[HSE06@PBE] LiNbO3 [P4mm], +1.12% shear strain between [001] and [110]: calculated direct gap Eg,dir = 4.610 eV; vs measured: unstrained LiNbO3 (R3c): smallest direct gap 4.3 eV (single crystal, 298 K, direct transition)
[SevenNet-l3i5 (machine-learned potential)] Ge2Si [P3m1], +4.5% (0001) biaxial strain, out-of-plane dimension fixed: strain energy Es = 43.15 meV per atom, average in-plane normal stress (+ tensile, − compressive) = 6.067 GPa